{"formula": "SrPtPb3", "sg": "I4mm", "case": "at 5 GPa", "xc": "r²SCAN", "lattice parameter along the a axis [Å]": 4.845, "c-axis lattice parameter [Å]": 11.59, "D_calc [g/cm3]": 11.04, "avg. NN distance rNN [Å]": 2.847, "d_avg (Pb site to first-shell neighbours) [Å]": 2.949}
{"formula": "Tl3VO4", "sg": "Imm2", "case": "+1.5% uniaxial strain along [100]", "xc": "r²SCAN", "lattice parameter along the a axis [Å]": 5.968, "length of lattice vector b [Å]": 8.194, "c-axis lattice parameter [Å]": 6.462, "D_calc [g/cm3]": 7.651, "avg. NN distance rNN [Å]": 2.013, "shortest V nearest-neighbour distance [Å]": 1.706}
{"formula": "CaPtGeSi2", "sg": "Fmm2", "xc": "r²SCAN", "lattice parameter along the a axis [Å]": 6.053, "length of lattice vector b [Å]": 6.062, "c-axis lattice parameter [Å]": 10.00, "D_calc [g/cm3]": 6.587, "avg. NN distance rNN [Å]": 2.565, "mean bond length at the Ca site for 17-fold coordination [Å]": 3.299}
{"formula": "AgGaSe2O8", "sg": "C2/m", "case": "-2% biaxial strain in the (001) plane", "xc": "r²SCAN", "lattice parameter along the a axis [Å]": 7.982, "length of lattice vector b [Å]": 5.294, "c-axis lattice parameter [Å]": 7.388, "D_calc [g/cm3]": 4.940, "avg. NN distance rNN [Å]": 1.730, "shortest Se nearest-neighbour distance [Å]": 1.610}
{"formula": "YZr4O9", "sg": "P1", "case": "at 2.5 GPa", "xc": "r²SCAN", "lattice parameter along the a axis [Å]": 5.176, "length of lattice vector b [Å]": 6.020, "c-axis lattice parameter [Å]": 6.293, "D_calc [g/cm3]": 5.870, "avg. NN distance rNN [Å]": 2.102, "shortest O nearest-neighbour distance [Å]": 2.032}
{"formula": "CsMg4P2As", "sg": "P4/mmm", "xc": "r²SCAN", "lattice parameter along the a axis [Å]": 4.406, "c-axis lattice parameter [Å]": 10.66, "D_calc [g/cm3]": 2.943, "avg. NN distance rNN [Å]": 2.732}
{"formula": "K2BeGeTe4", "sg": "I-4", "case": "+3% biaxial strain in the (001) plane", "xc": "r²SCAN", "lattice parameter along the a axis [Å]": 7.988, "c-axis lattice parameter [Å]": 8.674, "D_calc [g/cm3]": 4.022, "avg. NN distance rNN [Å]": 2.787, "shortest Te nearest-neighbour distance [Å]": 2.478, "longest Te–neighbour distance in the first coordination sphere [Å]": 2.638}
{"formula": "VCr3B2", "sg": "Fmm2", "case": "-0.8% uniaxial strain along [001]", "xc": "r²SCAN", "lattice parameter along the a axis [Å]": 4.307, "length of lattice vector b [Å]": 7.324, "c-axis lattice parameter [Å]": 7.217, "D_calc [g/cm3]": 6.668, "avg. NN distance rNN [Å]": 2.179, "shortest B nearest-neighbour distance [Å]": 2.154}
{"formula": "HfAu4", "sg": "I4/m", "case": "+1% uniaxial strain along [001]", "xc": "r²SCAN", "lattice parameter along the a axis [Å]": 6.623, "c-axis lattice parameter [Å]": 4.064, "D_calc [g/cm3]": 18.00, "avg. NN distance rNN [Å]": 2.863, "shortest Hf nearest-neighbour distance [Å]": 2.904, "longest Hf–neighbour distance in the first coordination sphere [Å]": 2.944}
{"formula": "Co2NiAl", "sg": "P4/mmm", "case": "-1% uniaxial strain along [110]", "xc": "r²SCAN", "lattice parameter along the a axis [Å]": 3.412, "c-axis lattice parameter [Å]": 3.845, "D_calc [g/cm3]": 7.551, "avg. NN distance rNN [Å]": 2.400, "shortest Al nearest-neighbour distance [Å]": 2.400, "longest Al–neighbour distance in the first coordination sphere [Å]": 2.570}
{"formula": "ordered Mg0.5Cd0.25Zn0.25S", "sg": "P-42m", "xc": "r²SCAN", "lattice parameter along the a axis [Å]": 5.663, "c-axis lattice parameter [Å]": 5.612, "D_calc [g/cm3]": 3.272, "avg. NN distance rNN [Å]": 2.403}
{"formula": "CdSiN2", "sg": "I-42d", "case": "at 8 GPa", "xc": "r²SCAN", "lattice parameter along the a axis [Å]": 4.764, "c-axis lattice parameter [Å]": 8.017, "D_calc [g/cm3]": 6.152, "avg. NN distance rNN [Å]": 1.860, "shortest N nearest-neighbour distance [Å]": 1.728, "longest N–neighbour distance in the first coordination sphere [Å]": 1.728}
{"formula": "V2TaSn", "sg": "Cmcm", "case": "-1.5% biaxial strain in the (001) plane", "xc": "r²SCAN", "lattice parameter along the a axis [Å]": 6.013, "length of lattice vector b [Å]": 9.224, "c-axis lattice parameter [Å]": 4.589, "D_calc [g/cm3]": 10.48, "avg. NN distance rNN [Å]": 2.641, "shortest Ta nearest-neighbour distance [Å]": 2.614}
{"formula": "rhombohedral LaFeO3", "case": "-3% uniaxial strain along [0001]", "xc": "r²SCAN", "lattice parameter along the a axis [Å]": 5.647, "c-axis lattice parameter [Å]": 13.04, "D_calc [g/cm3]": 6.716, "avg. NN distance rNN [Å]": 2.084, "shortest Fe nearest-neighbour distance [Å]": 2.003, "longest Fe–neighbour distance in the first coordination sphere [Å]": 2.003, "lab value": "unstrained LaFeO3 (perovskite, Pnma): density = 6.631 g/cm³ (from unit-cell volume)"}
{"formula": "InGa3Te3S", "sg": "P3m1", "case": "+1% biaxial strain in the (0001) plane", "xc": "r2SCAN+D3(BJ)", "lattice parameter along the a axis [Å]": 4.067, "c-axis lattice parameter [Å]": 16.68, "D_calc [g/cm3]": 5.134, "avg. NN distance rNN [Å]": 2.575, "shortest S nearest-neighbour distance [Å]": 2.570, "longest S–neighbour distance in the first coordination sphere [Å]": 2.570}
{"formula": "ordered Mg0.5Cd0.5GeP1.5As0.5", "sg": "P1", "case": "+4.5% uniaxial strain along [010]", "xc": "r²SCAN", "lattice parameter along the a axis [Å]": 5.739, "length of lattice vector b [Å]": 6.096, "c-axis lattice parameter [Å]": 6.729, "D_calc [g/cm3]": 4.027, "avg. NN distance rNN [Å]": 2.410, "shortest As nearest-neighbour distance [Å]": 2.442}